intermediate in the gas-phase exchange of ligands between Co(CH$_2$CHCH$_2$)(CO)$_3$ and TiCl$_4$ to give CoCl(CO)$_3$ and Ti(CH$_2$CHCH$_2$)Cl$_3$, singlet state, old and new bonds both present by ωB97X-V → distance between the Co and C atoms whose bond is broken in the reaction 2.04 angstrom, Mayer bond index of the Co-C bond that the reaction cleaves 0.96, distance between the Ti and Cl atoms whose bond is broken in the reaction 2.34 angstrom, Mayer bond index of the Ti-Cl bond that the reaction cleaves 0.79, separation of the cobalt and chlorine atoms between which the reaction forms a bond 2.31 angstrom, MBO(Co–Cl) for the bond formed during the reaction 0.49
an intermediate of the gas-phase ligand exchange Co(CH2CHCH2)(CO)3 + AlI3 → CoI(CO)3 + Al(CH2CHCH2)I2, singlet, with both the old and the new bonds by ωB97X-V → distance between the Co and C atoms whose bond is broken in the reaction 2.12 angstrom, Mayer bond index of the Co-C bond that the reaction cleaves 1.10, distance between the Al and I atoms whose bond is broken in the reaction 2.69 angstrom, Mayer bond index of the Al-I bond that the reaction cleaves 0.63, separation of the cobalt and iodine atoms between which the reaction forms a bond 2.61 angstrom, MBO(Co–I) for the bond formed during the reaction 0.62